* AuCu2AsTe4 in I-42m: r2SCAN density 6.805 g/cm³, mean distance to the nearest neighbour 2.586 Å, lattice constant a 6.106 Å, lattice constant c 11.90 Å, mean distance from the Au site to its 4 nearest neighbours 2.713 Å
* Li3S3SeV in R3m, rhombohedral: HSE06 density 1.896 g/cm³, mean distance to the nearest neighbour 2.267 Å, lattice constant a 8.604 Å, lattice constant c 10.12 Å, mean distance from the Li site to its 4 nearest neighbours 2.491 Å